{"compound": "triclinic CuS6Br2", "space_group": "P-1", "method": "DFT-HSE06", "sizes of the largest moments within atomic spheres (Cu) [μB]": 0.53}
{"compound": "trigonal ordered Hg0.2Cd0.8Se", "space_group": "P3m1", "method": "DFT-HSE06", "theoretical band gap [eV]": 0.94}
{"compound": "monoclinic Ca3Pt4Si2", "space_group": "C2/m", "method": "DFT-r2SCAN", "unscreened plasma energy of free electrons [eV]": 3.93, "least unscreened plasma energy over polarisations [eV]": 2.07, "lowest plasmon [eV]": 13.05, "plasmonic quality −ε1/ε2 at 633 nm": 0.43, "sunlight absorbed by an opaque piece [%]": 39, "daylight through a 10 nm film [%]": 36}
{"compound": "orthorhombic AgAsSe", "space_group": "Pnma", "method": "r2SCAN+rVV10", "field gradient Vzz (Se) [×10²¹ V/m²]": 36.2, "field gradient's asymmetry (Se)": 0.28}
{"compound": "Cs3TlCe2Se6", "space_group": "C2/m", "method": "r2SCAN+rVV10", "hole mass (at 18° from [10−1]) [m_e]": 1.5, "hole mass (along b) [m_e]": 3.5, "hole mass (at 12° from [101]) [m_e]": 8.8}
{"compound": "La2Pd4ZnSi3", "space_group": "P-4m2", "method": "DFT-r2SCAN", "plasma frequency [eV]": 4.00, "rms Fermi velocity [×10⁵ m/s]": 4.99, "resistivity times mean free path [×10⁻¹⁶ Ω m²]": 16.2, "lowest plasma frequency [eV]": 2.97, "highest plasma frequency [eV]": 4.42, "resistivity times mean free path along best axis [×10⁻¹⁶ Ω m²]": 13.4}
{"compound": "monoclinic Bi2CuTiO6", "space_group": "P21/c", "method": "DFT-r2SCAN", "electron mass (along a) [m_e]": 9.8, "electron mass (along b) [m_e]": 16}
{"compound": "La3Al4Ge2", "space_group": "C2/m", "method": "DFT-r2SCAN", "electrons per atom (filled shells, Ge 4s)": 1.2, "band centre from the Fermi level (filled shells, Ge 4s) [eV]": -9.20, "electrons per atom (filled shells, Ge 4p)": 3.0, "band centre from the Fermi level (filled shells, Ge 4p) [eV]": -2.89}
{"compound": "tetragonal ordered Ba0.2Sr0.8NbO3", "space_group": "P4/mmm", "method": "DFT-r2SCAN", "states at the Fermi level per eV per atom of its element (Ba 5d)": 0.054, "states at the Fermi level per eV per atom of its element (Sr 4d)": 0.044, "states at the Fermi level per eV per atom of its element (Nb 4d)": 0.96, "states at the Fermi level per eV per atom of its element (O 2p)": 0.053}
{"compound": "monoclinic La12Cu6O25", "space_group": "C2", "method": "DFT-r2SCAN", "gap slope with pressure [meV/GPa]": -21.0, "theoretical gap slope with log volume [eV]": 3.04, "theoretical least direct gap slope with log volume [eV]": 2.73, "log moment slope with log volume": 1.69, "hydrostatic bulk modulus [GPa]": 145}
{"compound": "Zr3N2", "space_group": "R-3c", "method": "DFT-r2SCAN", "quadrupole coupling size (N) [MHz]": 0.304, "highest NQR line (N) [MHz]": 0.228}
{"compound": "Ba2CuGe2O7", "space_group": "P-421m", "method": "DFT-r2SCAN", "largest spin moment within a sphere [μB]": 0.68, "mean spin splitting in the top 1 eV of filled states [eV]": 0.005, "mean spin splitting in the bottom 1 eV of empty states [eV]": 0.00, "best other order less best altermagnet [meV per magnetic atom]": 0.0}
{"compound": "triclinic C13H13F3N2O4S", "space_group": "P-1", "method": "r2SCAN+rVV10", "formation energy [eV per atom]": -0.44}
{"compound": "orthorhombic Li5CoF8", "space_group": "Cmmm", "method": "r2SCAN+U", "distance to the next valence band [eV]": 0.02}
{"compound": "orthorhombic K2NaMnO4", "space_group": "Fddd", "method": "r2SCAN+U", "bulk modulus [GPa]": 44}
{"compound": "cubic TaNbMnFe", "space_group": "F-43m", "method": "DFT-r2SCAN", "nearest neighbours (Nb–Mn) [Å]": 2.65, "nearest neighbours (Ta–Fe) [Å]": 2.65, "nearest neighbours (Ta–Mn) [Å]": 2.65}